Simulation summary

Calculations on Li$_2$Hf$_3$ZrN$_6$ (lithium hafnium zirconium nitride) [No. 8] with DFT (r2SCAN) yield a cell volume per atom of 11.5 Å³ per atom.
With r²SCAN+D3(BJ), we obtain for Ga$_3$InSSe$_3$ [No. 6] a cell volume per atom of 25.0 Å³ per atom.